When In5Ga2P3Sb4 (R3m) is calculated with PBEsol (remark: without LO-TO splitting), the top optical phonon is 307 cm⁻¹. When ordered Mg0.2Cd0.8S0.4Se0.6 (R3m) (-1.5% uniaxial strain parallel to [0001]) is calculated with LDA, the energy relative to the unstrained cell is 1.200 meV/atom and the uniaxial stress, positive in tension is -0.979 GPa.